Simulation summary

m-HfO2, Nb–Zr defect pair (Nb_Hf–Zr_Hf), charge 0, spin 1/2, about C1 symmetry, nucleus: Hf with 7 O at 2.04 to 2.24 Å, 3.41 Å from the atom with the most spin by HSE (remark: hardly checked against measurements for such a metal; the isotropic part lacks core polarization) => Hf-177 isotropic HFCC 19.9 MHz, ¹⁷⁷Hf anisotropic hyperfine parameter b (A∥ = a + 2b) 0.47 MHz